HSE06 ΔSCF on r²SCAN+rVV10 geometries run on Si(100)-(2×1), with one OH and one H on each dimer, and every OH on the same side of the row, surface Si atom (bonded to H and 2 Si, and to O of the adsorbate; 1.4 Å below the adsorbate-free surface's top heavy atom) beside reacted SOCl2 (split into Cl2S (with no bond to the surface) and O (on Si)), coverage 0.85 per nm² (remark: its lab check passed, but had no case like this; the surface is metastable, as it has a lower form; other products may be lower) finished: BE(Si 2p3/2) relative to E_vac of the surface prior to adsorption (single-line experimental calibration) = 104.83 eV, Si 2p3/2 relative binding energy (substrate line set to zero) = 1.15 eV
HSE06 run on wurtzite AlN (space group P63mc), Ca on Al's site next to Ge on Al's site, charge +1, spin 1/2, about C1 symmetry, nucleus: Ge with 4 N at 1.81 to 1.88 Å, part of the defect, 5.25 Å from the atom with the most spin finished: CQ(⁷³Ge) = 19.1 MHz, EFG asymmetry parameter η = 0.52, Voronoi spin population of the atom = 0.000 electrons
RPBE on r²SCAN geometries run on tungsten silicide (WSi2) (space group I4/mmm), gallium-for-silicon substitution (GaSi) (remark: not checked against measurements; may not be converged with the cell's size) finished: defect formation energy of dissolved Ga, chemical potentials fixed by bulk Ga and bulk Si = 0.48 eV
PBEsol run on β-Si3N4(0001) (NH2: 6.0 nm⁻², NH: 6.0 nm⁻²), band of the Si-N stretch of NH2 bonded to Si (2 modes per cell) at the reacting site before the step N-H* + SiH3(NiPr2) → N-SiH3* + HNiPr2, cell covering 1.5 square nanometres (remark: such values missed their lab check in r2SCAN+rVV10) finished: harmonic vibrational frequency (intensity-weighted average) = 826 cm-1
r²SCAN-D4/SMD//B3LYP-D4 with no outer waters run on aqueous conversion of [Cu(C6H4O2)2]³⁻ (roughly seesaw, singlet, ligand bound by 4 phenolic O) to [Cu(C6H4O2)2]³⁻ (T-shaped, singlet, ligand bound by 3 phenolic O), ligand, in any protonation state: catecholate (remark: not checked against measurements) finished: Gibbs energy change under standard-state conditions at 25 °C = 0.0 kJ/mol
r²SCAN on HSE06 geometries run on rutile SnO2 (space group P42/mnm), C on O's site, charge +3, spin 1/2, about C1 symmetry, nucleus: O with 3 Sn at 2.03 to 2.12 Å, 2.75 Å from the atom with the most spin (remark: this charge is never the stable one; a lower, rearranged state exists) finished: eQV_zz/h at the ¹⁷O nucleus = 6.19 MHz, Voronoi spin population of the atom = 0.058 electrons
transition-state theory on ωB97M-V//r²SCAN+rVV10 run on clean InP(111)A-2×2, reaction Ga(C2H5)3(g) → Ga(C2H5)2* + C2H5* (dissociative adsorption; Ga(C2H5)2 goes to the P atom and C2H5 to the In atom) at two bonded surface atoms (bare In and bare P), 1.80 nm² cell (remark: r2SCAN+rVV10 missed its lab check on barriers) finished: log10 of the surface reaction rate constant in s⁻¹, starting from the adsorbed state, at 400 °C = 10.6, log10 of the surface reaction rate constant in s⁻¹, starting from the adsorbed state, at 550 °C = 10.9, log10 of the surface reaction rate constant in s⁻¹, starting from the adsorbed state, at 700 °C = 11.1
harmonic transition-state theory on r²SCAN+rVV10//rev-vdW-DF2 run on splitting of adsorbed SiH4 into adsorbed SiH3 and one hydrogen adatom on Si-terminated TaSi2(10-12) with silicon predeposited at an areal density of 11.8 atoms/nm², 1.53 nm² of surface per periodic cell (remark: the same calculation in rev-vdW-DF2 missed its lab check on clean surfaces' barriers) finished: log₁₀ of the forward rate constant kf (s⁻¹) at 200 °C = 7.2, log₁₀ of the forward rate constant kf (s⁻¹) at 300 °C = 8.0, log₁₀ of the forward rate constant kf (s⁻¹) at 400 °C = 8.6, log10 of the reverse rate constant in s⁻¹ at 300 °C, per site at unit coverages = -3.3, log₁₀ of the surface reaction probability per collision from the gas phase at 300 °C = -3.6
LC-ωPBE-D3(BJ)/SMD//B3LYP-D4 run on Ge wet-etch step modeled by Ge-Ge cleavage of the Ge(GeH3)(OH)2-GeH3 cluster with HF in water, 4 added explicit waters, c(etchant) = 1 mol/L, associative path instead of the lowest path located (remark: this method missed its lab check; the vibrations don't confirm a saddle; ωB97M-V's barriers for Ge and SiGe are far above those from measured etch rates) finished: Gibbs free energy of activation ΔG‡ at 25 °C for the greatest climb from the reactants or any previously reached minimum = 153.9 kJ/mol
LAK on r²SCAN geometries run on amorphous In-Ga-Zn oxide (In:Ga:Zn = 1:1:2), Ga atom (bonded to 5 O; to 4 O without the defect; 3.44 Å from the defect) at an O vacancy (charge +2; the missing O was bonded to 4 Zn; nearest metals Zn at 1.9 Å, Zn at 2.2 Å, Zn at 2.4 Å, Zn at 2.7 Å and Zn at 2.9 Å) (remark: such values missed their lab check; a learned potential made the glass) finished: ⁷¹Ga quadrupole coupling constant (C_Q) = -15.9 MHz
r2SCAN run on MoS2 monolayer, one impact of a neutral 25 eV F atom, incident along the normal, aimed at a point 0.1 Å from the highest Mo atom, on a line that passes 1.77 Å from S at the top and 1.80 Å from S at the top, slab at 0 K, at the moment of the greatest force on the projectile (remark: not checked against measurements; one trajectory, not a mean) finished: relative potential energy (reference: substrate at rest, projectile far from the surface) = 19.57 eV
r²SCAN+rVV10 run on α-cristobalite SiO2(101) surface with 4.9 single silanol groups/nm², reaction Si-O-H* + SiH3(NiPr2) → Si-O-SiH3* + HNiPr2 (next cycle's ligand exchange; following O-H* + SiCl4 → O-SiCl3* + HCl and then O-SiCl3* + H2O → O-SiCl2(OH)* + HCl and then O-SiCl2(OH)* + H2O → O-SiCl(OH)2* + HCl and then O-SiCl(OH)2* + H2O → O-Si(OH)3* + HCl; the grafted Si is bonded to one O of the surface), calculated in a cell of 1.63 square nanometers (remark: not checked against measurements; the by-product is still bonded) finished: net energy change for adsorption plus surface reaction, starting from separated reactants and excluding product desorption = -0.69 eV, desorption energy of the gas-phase product = 0.06 eV